Simulation summary

| Compound | Symmetry | System | Functional | Result |
|---|---|---|---|---|
| VHf2TaC4 | R-3m | - | GGA-PBEsol | ΔHf -0.78 eV atom⁻¹ |
| Zr4PdAu | P4/mmm | neutral Au-on-Pd antisite, 24-atom cell, from the pure elements | GGA-PBEsol | defect formation enthalpy ΔHf 0.25 eV |
| kesterite Cu₂ZnGeTe₄ | - | Nb(Ge), 1 in 4 | HSE06 hybrid DFT | computed maximum gap around the Fermi energy 0.349 eV; computed ε(lowest unoccupied) − ε(highest occupied) 0.349 eV; total spin magnetic moment of the cell 1 μ_B; largest atomic spin magnetic moment 0.861 μ_B |
| NbCrB₈ | C2/m, monoclinic | - | SOGGA11 | ΔHf -0.17 eV atom⁻¹ |